Simulation summary

Task: estimate the GGA-PBE result for monoclinic AuInO$_{3}$ (C2/c) ((010) in-plane biaxial strain of -3%) (remark: doubtful).
Answer: mean nearest-neighbour distance 2.046 Å

Q: What does GGA-PBE give for tetragonal Pb$_{3}$S$_{4}$Sn (P4/mmm)?
A: The average volume per atom is 26.6 Å³/atom.